DFT results

In1 Ni2 Sn4 Y4 (P-1), neutral In interstitial (In_{i}), 33 atoms per supercell, pure elements as reference
functional: r²SCAN
E_f: 1.67 eV

ZrRhAs (P31m), neutral Rh-on-Zr antisite, 27-atom cell, from the pure elements
functional: r²SCAN
E_f: 2.61 eV

Cs2 O13 V5 (I4mm), neutral O monovacancy (v_{O}) (site 4 of 4), 40 atoms per supercell, pure elements as reference
functional: GGA-PBEsol
E_f: 5.29 eV

Ga1 Sr4 Zn3 (Pmm2), neutral Ga interstitial (Ga_{i}), 32 atoms per supercell, pure elements as reference
functional: r²SCAN
E_f: 0.08 eV

Ba4Au3Al (Pmm2), neutral O interstitial, 32-atom cell, from the pure elements
functional: HSE
remark: doubtful: it includes the strain energy of another functional's geometry
E_f: -4.82 eV

Cd1 Mg1 S3 Zn1 (Cm), neutral S monovacancy (V_{S}) (next to 1 Cd, 2 Mg and 1 Zn), 36 atoms per supercell, pure elements as reference
functional: PET-OMat-S (machine-learned potential)
E_f: 3.42 eV

Ca1 La9 Y2 (P4/mmm), neutral La monovacancy (V_{La}) (site 1 of 4), 24 atoms per supercell, pure elements as reference
functional: r²SCAN
E_f: 1.30 eV

Al1 Hf5 Sn2 (C2/c), neutral Hf monovacancy (V_{Hf}) (15-fold site), 32 atoms per supercell, pure elements as reference
functional: OFR2
remark: doubtful: it includes the strain energy of another functional's geometry
E_f: 2.62 eV

Ba2Au3Sn4Ge (P-4m2), neutral Au vacancy (5-fold site), 30-atom cell, from the pure elements
functional: GGA-PBEsol
E_f: 1.35 eV

Cu2 In2 Pd1 Pt1 Zr2 (P-4m2), neutral In on the Pd site (In_{Pd}), 32 atoms per supercell, pure elements as reference
functional: HSE
remark: doubtful: it includes the strain energy of another functional's geometry
E_f: 2.22 eV

Cd1 In4 Mg1 O8 (R3m), neutral Mg on the In site (Mg_{In}) (6-fold site), 28 atoms per supercell, pure elements as reference
functional: PET-OMat-S (machine-learned potential)
E_f: -0.73 eV

In1 La2 Pd3 Sn4 (P-4m2), neutral In on the Sn site (In_{Sn}) (site 1 of 3), 30 atoms per supercell, pure elements as reference
functional: GGA-PBEsol
E_f: 0.18 eV

As5 Ga7 P2 (Cm), neutral As monovacancy (V_{As}) (site 5 of 5), 28 atoms per supercell, pure elements as reference
functional: r²SCAN
E_f: 3.77 eV

Bi1 In1 Ti6 (Pm-3), neutral Bi monovacancy (V_{Bi}), 32 atoms per supercell, pure elements as reference
functional: DFT-LDA
remark: doubtful: it includes the strain energy of another functional's geometry
E_f: 4.16 eV

MgAg12Sn3 (P4/mmm), neutral Ag vacancy (site 4 of 5), 32-atom cell, from the pure elements
functional: GGA-PBEsol
E_f: 0.77 eV

P3 Ti5 (P63/mcm), neutral P monovacancy (V_{P}), 32-atom supercell, P-rich conditions
functional: HSE
remark: doubtful: it includes the strain energy of another functional's geometry
E_f: 4.24 eV

C1 N4 Nb1 Zr4 (R-3m), neutral Nb on the Zr site (Nb_{Zr}) (next to 6 N), 30 atoms per supercell, pure elements as reference
functional: r2SCAN+SOC
E_f: 1.34 eV

B1 Hf2 Te1 (R-3m), neutral B monovacancy (V_{B}), 28 atoms per supercell, pure elements as reference
functional: r2SCAN+SOC
remark: doubtful: it includes the strain energy of another functional's geometry
E_f: 2.62 eV

Ti2TaMoSi4 (Pmm2), neutral Mo vacancy, 32-atom cell, from the pure elements
functional: r²SCAN
E_f: 1.96 eV

Mg1 Pt4 Sc5 (P4/mmm), neutral Mg monovacancy (V_{Mg}), 40 atoms per supercell, pure elements as reference
functional: vdW-DF2
remark: doubtful: it includes the strain energy of another functional's geometry
E_f: 0.75 eV

Al1 As3 In2 (P63mc), neutral As on the In site (As_{In}) (site 2 of 2), 36 atoms per supercell, pure elements as reference
functional: r2SCAN+D3(BJ)
E_f: 1.96 eV

Mo4 Si3 Ta1 (C2/c), neutral Mo monovacancy (V_{Mo}), 32 atoms per supercell, pure elements as reference
functional: r²SCAN
E_f: 2.33 eV

Al6BP7 (R3m), neutral P interstitial, 42-atom cell, from the pure elements
functional: r²SCAN
remark: doubtful: a reported test of magnetic order or of stability may not show what is said of it
E_f: 0.26 eV

Rb3KCu2P2 (Pm), neutral Rb vacancy (site 3 of 3), 32-atom cell, from the pure elements
functional: GGA-PBEsol
E_f: 0.81 eV